With HSE06, we obtain for ordered Y$_{2}$NBr$_{1.5}$Cl$_{1.5}$ in Cm (remark: doubtful: it includes the strain energy of another functional's geometry) an alloy formation enthalpy from the C2/m parent compounds Y$_{2}$NCl$_{3}$ and Y$_{2}$NBr$_{3}$ of -0.245 meV/atom.